Calculated properties

[r2SCAN+U+rVV10] Cs3Cr2Cl9 [P63/mmc], (0001) surface, ending in Cs over 3 Cl: local moment on the chromium atoms nearest the surface = 2.68 Bohr magnetons
[r²SCAN] BaCuO2(O2) [P-1, triclinic], (1 0 0) surface, top layer O, then O and O: local moment on the oxygen atoms nearest the surface = 0.32 Bohr magnetons
[r²SCAN] (1 1 2)-oriented infinite-layer CaCuO2 surface, top layer half a layer of O, then CaCu: local moment on the copper atoms nearest the surface = 0.39 Bohr magnetons
[r2SCAN+rVV10] V2Se3 [C2/m], (20-1) surface, ending in Se over Se and Se: local moment on the vanadium atoms nearest the surface = 0.81 Bohr magnetons
[r²SCAN] Mn4Co3 [R-3], (11-20) surface, ending in half a plane of Mn over MnCo: local moment on the manganese atoms nearest the surface = 4.06 Bohr magnetons, local moment on the cobalt atoms nearest the surface = 1.79 Bohr magnetons
[r²SCAN] (0001)-oriented NiPt2O6 surface [P-31m, trigonal], top layer half a layer of Ni, then 3 O: local moment on the nickel atoms nearest the surface = 1.49 Bohr magnetons
[r²SCAN] (10-10)-oriented La3CoGaS7 surface [P63, hexagonal], top layer half a layer of Co, then S, S, LaS, LaS, GaS, La, S, S, S, S, La, GaS, LaS, LaS, S, S and 2 Co: local moment on the cobalt atoms nearest the surface = 2.17 Bohr magnetons
[r2SCAN+rVV10] SrMn2Sb2 [P-3m1], (10-11) surface, ending in Mn over Sb: local moment on the manganese atoms nearest the surface = 4.20 Bohr magnetons